Formula; Space group; Case; Method; Result
tetragonal TiPtAl₅; P4/mmm; -; r2SCAN meta-GGA; E_f -0.59 eV atom⁻¹
orthorhombic TiV₅W₃Ag; Cmme; -; r2SCAN meta-GGA; "density 10.82 g/cm^3; formation energy with respect to competing phases 52 meV atom⁻¹; E_coh 5.49 eV atom⁻¹; D(EF) 0.98 per eV per atom"
orthorhombic Fe₂CoSn(100) surface; Cmcm; -; r2SCAN meta-GGA; workfunction 4.32 eV
cubic ScPdSn; F-43m; -; r2SCAN meta-GGA; bulk modulus B 103 GPa
tetragonal FeNi₁₁Al₄; I4/mmm; -; r2SCAN meta-GGA; magnetic moment per atom 0.36 Bohr magnetons per atom
rhombohedral MgSc₂SnO₆; R-3; -; r2SCAN meta-GGA; "G-modulus 72 GPa; modulus of elasticity in tension 180 GPa"
trigonal Sc₂Ge₂Te₅; P-3m1; -; r2SCAN meta-GGA; mean atomic volume 29.3 Å^3/atom
Sc2Ta2W3Re2; P-3m1; (11-21) surface; r²SCAN+rVV10; surface energy γ 3.20 J/m^2